Computed values

B on C's site next to B on Si's site in 3C-SiC in F-43m (3C polytype, charge -1, spin 1/2, about C3v symmetry, nucleus: C with 4 Si at 1.88 to 1.90 Å, 6.09 Å from the atom with the most spin, mean of 3 alike) was studied in PBEsol on HSE06 geometries, where its carbon-13 contact hyperfine coupling equals 6.56 MHz, its ¹³C anisotropic hyperfine parameter b (A∥ = a + 2b) equals 1.35 MHz and its spin-up minus spin-down electron count in the atom's Voronoi cell equals 0.013 electrons.
Within r²SCAN on HSE06 geometries, a pair made of a substitutional Al dopant and a substitutional N dopant in cubic diamond (carbon) (charge -1, spin 1/2, about Cs symmetry, nucleus: C with 3 C at 1.49 to 1.50 Å, with the most spin) (remark: in a test radical the isotropic part was over 25% off the all-electron value) is found to have a carbon-13 contact hyperfine coupling of 224 MHz and a ¹³C anisotropic hyperfine parameter b (A∥ = a + 2b) of 64.9 MHz.